Calculated properties

At the r2SCAN level, a Ga atom (neighbours O at 1.84, 1.86, 2.09 and 2.16 Å; H at 1.66 Å; nearest metal In at 3.03 Å; 1.66 Å from the defect) at an O vacancy holding one H (charge +1; as H on metal; the missing O was bonded to 2 In and 1 Ga; nearest metals Ga at 1.9 Å, In at 2.3 Å, In at 2.6 Å, Zn at 2.8 Å and In at 3.1 Å) in melt-quenched amorphous InGaZnO4 (quench rate 270 K/ps) (remark: not checked against measurements; a learned potential made the glass; without the cell's charged background, about 0.2 eV higher per unit of positive charge; with the core hole its sign may differ) shows an initial-state Ga 1s core-level binding energy shift relative to the Ga average in the defect-free film of 0.72 eV and an initial-state Ga 1s core-level binding energy shift relative to the same atom in the defect-free structure of 0.41 eV.